Simulation summary

- baddeleyite-type hafnium(IV) oxide, N interstitial, charge +3, C1 symmetry, local vibrational mode: the highest of 3, mainly a stretch of O-N: r2SCAN (remark: its lab check passed, but had no case like this) harmonic ¹⁴N → ¹⁵N isotope shift for the defect N atom -24.6 cm⁻¹, ¹⁶O → ¹⁸O isotope shift of the harmonic frequency for an O atom 1.26 Å from the defect N atom -26.0 cm⁻¹
- β-trisilicon tetranitride, Ti substituting for Si complexed with the H interstitial, charge -1, Cs symmetry, local vibrational mode: the 3rd highest of 8: r2SCAN Δω_harm (¹⁴N → ¹⁵N at an N site 2.12 Å from the defect H) -1.7 cm⁻¹
- elemental silicon-I, substitutional Bi complexed with the N interstitial, charge +2, Cs symmetry, local vibrational mode: the 3rd highest of 3, mostly of atoms other than the defect's N: r2SCAN harmonic ¹⁴N → ¹⁵N isotope shift for the defect N atom -0.5 cm⁻¹
- wurtzite GaN (P63mc), interstitial N, charge +2, C1 but nearly Cs symmetry, local vibrational mode: the highest of 3, mainly a stretch of N-N: r2SCAN harmonic ¹⁴N → ¹⁵N isotope shift for the defect N atom -30.1 cm⁻¹, ¹⁴N → ¹⁵N isotope shift of the harmonic frequency for an N atom 1.19 Å from the defect N atom -29.4 cm⁻¹
- α-quartz silicon(IV) oxide, B substituting for Si, charge -1, C2 symmetry, local vibrational mode: the highest of 2, in a phonon gap: r2SCAN (remark: its lab check passed, but had no case like this; may lie within the host's longitudinal optical band) Δω_harm (¹¹B→¹⁰B at defect B) 29.0 cm⁻¹
- corundum (aluminum(III) oxide), C substituting for O complexed with the H interstitial, charge 0, C1 symmetry, local vibrational mode: the highest of 2, mainly a stretch of C-H: r2SCAN harmonic frequency shift on replacing the defect's hydrogen with deuterium -843.1 cm⁻¹, ν(H)/ν(D) (harmonic, H → D at the defect) 1.365, harmonic vibrational frequency shift on substituting ¹³C for the defect's ¹²C -8.5 cm⁻¹
- 4H-SiC (P63mc), interstitial H next to interstitial N, 4H polytype, charge 0, Cs symmetry, local vibrational mode: the 5th highest of 8: r2SCAN harmonic frequency shift on replacing the defect's hydrogen with deuterium -58.5 cm⁻¹, ν(H)/ν(D) (harmonic, H → D at the defect) 1.059, harmonic ¹⁴N → ¹⁵N isotope shift for the defect N atom -24.0 cm⁻¹